Crystal; Space group; Method; Result
Ga3ZnY4; P4/mmm; DFT (r2SCAN); "field gradient Vzz (Y) 0.15 ×10²¹ V/m²; field gradient's asymmetry (Y) 0.89; field gradient Vzz (Zn) 0.90 ×10²¹ V/m²; field gradient's asymmetry (Zn) 0.00; quadrupole coupling size (Zn) 2.65 MHz; highest NQR line (Zn) 0.794 MHz"
Fe5Cr; C2/m; DFT (r2SCAN); "field gradient Vzz (Cr) 1.61 ×10²¹ V/m²; field gradient's asymmetry (Cr) 0.55; quadrupole coupling size (Cr) 5.82 MHz; highest NQR line (Cr) 3.06 MHz"
Mg5ZnN4; Pmmn; DFT (r2SCAN); "field gradient Vzz (Zn) -2.32 ×10²¹ V/m²; field gradient's asymmetry (Zn) 0.85; quadrupole coupling size (Zn) 6.83 MHz; highest NQR line (Zn) 1.85 MHz"
TlLiSeO4; P63; DFT (r2SCAN); "field gradient Vzz (Li) 0.056 ×10²¹ V/m²; field gradient's asymmetry (Li) 0.00; quadrupole coupling size (Li) 0.054 MHz; highest NQR line (Li) 0.027 MHz; field gradient Vzz (Tl) -4.76 ×10²¹ V/m²; field gradient's asymmetry (Tl) 0.00"
ScGdCs2Se4; P-3m1; r2SCAN+rVV10; "field gradient Vzz (Cs) -16.6 ×10²¹ V/m²; field gradient's asymmetry (Cs) 0.00; quadrupole coupling size (Cs) 1.38 MHz; highest NQR line (Cs) 0.296 MHz; field gradient Vzz (Gd) 1.04 ×10²¹ V/m²; field gradient's asymmetry (Gd) 0.05"
MgPtAuZn; I-4m2; DFT (r2SCAN); "field gradient Vzz (Mg) -0.59 ×10²¹ V/m²; field gradient's asymmetry (Mg) 0.00; quadrupole coupling size (Mg) 2.84 MHz; highest NQR line (Mg) 0.853 MHz; field gradient Vzz (Zn) -1.69 ×10²¹ V/m²; field gradient's asymmetry (Zn) 0.00"
SnAg2CeBr8; P2/m; r2SCAN+rVV10; "field gradient Vzz (Ag) 3.22 ×10²¹ V/m²; field gradient's asymmetry (Ag) 0.19; field gradient Vzz (Sn) -6.36 ×10²¹ V/m²; field gradient's asymmetry (Sn) 0.32"
Tl3LiF4; Pmn21; DFT (r2SCAN); "field gradient Vzz (Li) 0.066 ×10²¹ V/m²; field gradient's asymmetry (Li) 0.65; quadrupole coupling size (Li) 0.064 MHz; highest NQR line (Li) 0.034 MHz"